Relaxed structures from a DFT study of a free-standing 0.57 nm diameter [110] nanowire of AuAl2 (Fm-3m); 6 atoms per repeat

They can include metastable forms, forms that only their symmetry keeps from distorting, and reference structures, such as a clean host or a free molecule. Many lattices were held, and may come from another functional.

A wire (4 Al and 2 Au atoms), relaxed in PBEsol:
6
Lattice="4.2457 0 0 0 16.4 0 0 -8.2 14.2028" pbc="T F F"
Au 0 4.724 6.06
Al 2.122 6.034 6.189
Al 2.123 3.29 6.348
Al 4.245 1.905 6.722
Au 2.124 4.983 8.539
Al 0.001 3.664 8.75

A wire (4 Al and 2 Au atoms), relaxed in r2SCAN:
6
Lattice="4.2457 0 0 0 16.4 0 0 -8.2 14.2028" pbc="T F F"
Au 0 4.691 5.947
Al 2.122 6.007 6.226
Al 0 1.895 6.608
Al 2.122 3.278 6.587
Al 0 3.676 8.632
Au 2.123 5.054 8.609
